First-principles data

At the PBE level, tetragonal Li4AgF5 (space group I4/mmm, No. 139) (remark: doubtful: it includes the strain energy of another functional's geometry) shows a formation energy of -2.43 eV atom⁻¹.
According to PBEsol, rhombohedral GdGa2AlO6 (space group R3, No. 146) has a formation energy of -2.61 eV atom⁻¹.
At the r2SCAN+D3(BJ) level, monoclinic TaPtS4 (space group P2/m, No. 10) shows a formation energy of -0.76 eV atom⁻¹.
At the SevenNet-0 (machine-learned potential) level, tetragonal CuNi3Al4 (space group P4/mmm, No. 123) shows a formation energy of -0.57 eV atom⁻¹.
According to PBEsol, orthorhombic CuZnS2 (space group Pmc2_1, No. 26) (remark: doubtful: it includes the strain energy of another functional's geometry) has a formation energy of -0.45 eV atom⁻¹.
At the PBEsol+D3(BJ) level, orthorhombic Ga3PAs2 (space group Imm2, No. 44) shows a formation energy of -0.31 eV atom⁻¹.
According to r2SCAN+rVV10, WHfS3Se (space group P3m1) has a formation energy of -1.16 eV atom⁻¹.
According to PBEsol, tetragonal zirconium disulphide (space group I4_1/amd, No. 141) has a formation energy of -1.48 eV atom⁻¹. When ZrS2 (hexagonal, P-3m1) is measured, the formation enthalpy is -577.4 kJ/mol (298 K).